Computed values

## C18H14N4OS (P21)
r2SCAN+rVV10 shifted to the HSE06 gap results
long-wavelength refractive index: 1.89
electronic contribution to the dielectric constant: 3.56
n(589 nm): 1.97
birefringence Δn at long wavelengths: 0.235
birefringence Δn at 589 nm: 0.302
Abbe number: 12

## Cs3Bi2F9 (P321)
r2SCAN shifted to the HSE06 gap with spin–orbit coupling results
long-wavelength refractive index: 1.55
electronic contribution to the dielectric constant: 2.41
n(589 nm): 1.57
birefringence Δn at long wavelengths: 0.016
birefringence Δn at 589 nm: 0.019
Abbe number: 34

## RbIn2TiI6 (P1)
r2SCAN+U+rVV10 shifted to the HSE06 gap results
long-wavelength refractive index: 2.28
electronic contribution to the dielectric constant: 5.22
n(589 nm): 2.38
birefringence Δn at long wavelengths: 0.120
birefringence Δn at 589 nm: 0.419
photon energy at which the direct absorption coefficient reaches 1 μm⁻¹: 1.73 eV

## K5CoO2Se (P4/mmm)
r2SCAN+rVV10 shifted to the HSE06 gap results
long-wavelength refractive index: 1.80
electronic contribution to the dielectric constant: 3.24
n(589 nm): 1.94
birefringence Δn at long wavelengths: 0.079
birefringence Δn at 589 nm: 0.216
photon energy at which the direct absorption coefficient reaches 1 μm⁻¹: 2.31 eV

## CsNa2Bi (Pmmn)
r2SCAN+rVV10 shifted to the HSE06 gap results
long-wavelength refractive index: 2.88
electronic contribution to the dielectric constant: 8.30
n(589 nm): 3.53
birefringence Δn at long wavelengths: 0.172
birefringence Δn at 589 nm: 0.392
photon energy at which the direct absorption coefficient reaches 1 μm⁻¹: 0.74 eV

## C12H5N5O2S6 (P-1)
r2SCAN+rVV10 shifted to the HSE06 gap results
long-wavelength refractive index: 2.41
electronic contribution to the dielectric constant: 5.83
n(589 nm): 2.37
birefringence Δn at long wavelengths: 0.440
birefringence Δn at 589 nm: 1.706
photon energy at which the direct absorption coefficient reaches 1 μm⁻¹: 0.87 eV

## Rb2LuCuCl6 (Fm-3m)
r2SCAN+rVV10 shifted to the HSE06 gap results
long-wavelength refractive index: 1.76
electronic contribution to the dielectric constant: 3.10
n(589 nm): 1.79
Abbe number: 39
photon energy at which the direct absorption coefficient reaches 1 μm⁻¹: 4.86 eV
calculated optical absorption onset relative to E_g: 0.38 eV

## NbO(AsO4) (Pna21)
r2SCAN shifted to the HSE06 gap results
long-wavelength refractive index: 1.91
electronic contribution to the dielectric constant: 3.67
n(589 nm): 1.97
birefringence Δn at long wavelengths: 0.085
birefringence Δn at 589 nm: 0.101
Abbe number: 22

## GeAsP (P21)
r2SCAN+rVV10 shifted to the HSE06 gap results
long-wavelength refractive index: 3.45
electronic contribution to the dielectric constant: 11.9
n(589 nm): 4.26
birefringence Δn at long wavelengths: 0.121
birefringence Δn at 589 nm: 0.123
photon energy at which the direct absorption coefficient reaches 1 μm⁻¹: 1.92 eV

## CsIn2MoF8 (P-1)
r2SCAN+U shifted to the HSE06 gap results
long-wavelength refractive index: 1.59
electronic contribution to the dielectric constant: 2.54
n(589 nm): 1.63
birefringence Δn at long wavelengths: 0.111
birefringence Δn at 589 nm: 0.137
Abbe number: 24

## LaNiB3O7 (Cmme)
r2SCAN+U shifted to the HSE06 gap results
long-wavelength refractive index: 1.85
electronic contribution to the dielectric constant: 3.43
n(589 nm): 1.87
birefringence Δn at long wavelengths: 0.025
birefringence Δn at 589 nm: 0.027
Abbe number: 58

## Cu2CdSiTe2S2 (C2)
r2SCAN shifted to the HSE06 gap results
long-wavelength refractive index: 2.83
electronic contribution to the dielectric constant: 8.00
n(589 nm): 3.21
birefringence Δn at long wavelengths: 0.113
birefringence Δn at 589 nm: 0.115
photon energy at which the direct absorption coefficient reaches 1 μm⁻¹: 1.75 eV

## 6H-perovskite Ba3CaSb2O9
r2SCAN shifted to the HSE06 gap results
long-wavelength refractive index: 1.87
electronic contribution to the dielectric constant: 3.50
n(589 nm): 1.90
birefringence Δn at long wavelengths: 0.017
birefringence Δn at 589 nm: 0.018
Abbe number: 46

## AsSeS (P21)
r2SCAN+rVV10 shifted to the HSE06 gap results
long-wavelength refractive index: 2.70
electronic contribution to the dielectric constant: 7.28
n(589 nm): 3.08
birefringence Δn at long wavelengths: 0.207
birefringence Δn at 589 nm: 0.382
photon energy at which the direct absorption coefficient reaches 1 μm⁻¹: 2.28 eV

## magnesium hydroxide chloride (P63mc)
r2SCAN+rVV10 shifted to the HSE06 gap results
long-wavelength refractive index: 1.69
electronic contribution to the dielectric constant: 2.84
n(589 nm): 1.70
birefringence Δn at long wavelengths: 0.020
birefringence Δn at 589 nm: 0.020
Abbe number: 58

## K4Zr5O12 (P-3m1)
r2SCAN shifted to the HSE06 gap results
long-wavelength refractive index: 1.92
electronic contribution to the dielectric constant: 3.67
n(589 nm): 1.95
birefringence Δn at long wavelengths: 0.004
birefringence Δn at 589 nm: 0.005
Abbe number: 36

## BiThNSe2 (P4/nmm)
r2SCAN+rVV10 shifted to the HSE06 gap results
long-wavelength refractive index: 4.02
electronic contribution to the dielectric constant: 16.2
n(589 nm): 3.43
birefringence Δn at long wavelengths: 1.089
birefringence Δn at 589 nm: 0.119
photon energy at which the direct absorption coefficient reaches 1 μm⁻¹: 1.03 eV

## AgIrS2 (P21/m)
r2SCAN shifted to the HSE06 gap results
long-wavelength refractive index: 3.11
electronic contribution to the dielectric constant: 9.67
n(589 nm): 3.87
birefringence Δn at long wavelengths: 0.033
birefringence Δn at 589 nm: 0.571
photon energy at which the direct absorption coefficient reaches 1 μm⁻¹: 2.10 eV

## Rb3U2O5F2 (Cmcm)
r2SCAN+U shifted to the HSE06 gap results
long-wavelength refractive index: 1.82
electronic contribution to the dielectric constant: 3.31
n(589 nm): 1.87
birefringence Δn at long wavelengths: 0.090
birefringence Δn at 589 nm: 0.093
photon energy at which the direct absorption coefficient reaches 1 μm⁻¹: 2.74 eV

## Rb3Hg2NiF9 (P-3m1)
r2SCAN+U shifted to the HSE06 gap results
long-wavelength refractive index: 1.60
electronic contribution to the dielectric constant: 2.57
n(589 nm): 1.63
birefringence Δn at long wavelengths: 0.002
birefringence Δn at 589 nm: 0.002
Abbe number: 35

## CsMgInCl6 (P312)
r2SCAN+rVV10 shifted to the HSE06 gap results
long-wavelength refractive index: 1.65
electronic contribution to the dielectric constant: 2.71
n(589 nm): 1.67
birefringence Δn at long wavelengths: 0.004
birefringence Δn at 589 nm: 0.005
Abbe number: 41

## K3Pr(PO4)2 (P21/m)
r2SCAN shifted to the HSE06 gap results
long-wavelength refractive index: 1.65
electronic contribution to the dielectric constant: 2.71
n(589 nm): 1.66
birefringence Δn at long wavelengths: 0.010
birefringence Δn at 589 nm: 0.011
Abbe number: 67

## RbPb3Br7 (C2/m)
r2SCAN shifted to the HSE06 gap with spin–orbit coupling results
long-wavelength refractive index: 2.27
electronic contribution to the dielectric constant: 5.13
n(589 nm): 2.45
birefringence Δn at long wavelengths: 0.163
birefringence Δn at 589 nm: 0.248
Abbe number: 7.3

## Ca4CdSe5 (R-3m)
r2SCAN+rVV10 shifted to the HSE06 gap results
long-wavelength refractive index: 2.38
electronic contribution to the dielectric constant: 5.66
n(589 nm): 2.52
birefringence Δn at long wavelengths: 0.011
birefringence Δn at 589 nm: 0.011
Abbe number: 13